| Formula | Symmetry | System | Method | Computed max. energy gap near E_F [eV] | Computed occupied-unoccupied gap [eV] |
|---|---|---|---|---|---|
| monoclinic aluminum niobate | - | Se_{O} (site 1 of 4), 1 in 32 | r2SCAN meta-GGA | 2.779 | 2.779 |
| orthorhombic BaAu2SnS4 | C222_1 | Bi_{Sn}, 1 in 4 | HSE06 hybrid DFT | 1.407 | 0.000 |